* bare Ru(0001) versus amorphous SiO2 with 4.1 OH per nm², initial uptake of tricarbonyl(trimethylenemethane)ruthenium after the inhibitor iodoethane (100 Pa; a layer with a one-molecule gap in each cell wherever it stays), precursor at 10 Pa: transition-state theory on optB88-vdW//r2SCAN+rVV10 (no better than guessing on published processes) (remark: r2SCAN+rVV10 missed its lab check on sticking probabilities; first steps on ideal surfaces, not a film's selectivity; one patch of a glass that a learned potential made; the limits are for a further step that takes 1 s or no time; the reference surface relaxed to a lower form; the slab has a lower form; this approach missed its lab check on selectivity; uptake on Ru(0001) may be too high) lower limit of log10 of the uptake rate on Ru(0001) over that on SiO2 (250 °C) 4.7, lower limit of log10 of the uptake rate on Ru(0001) over that on SiO2 (350 °C) 4.8, upper limit of log10 of the uptake rate on Ru(0001) over that on SiO2 (250 °C) 6.9, upper limit of log10 of the uptake rate on Ru(0001) over that on SiO2 (350 °C) 8.7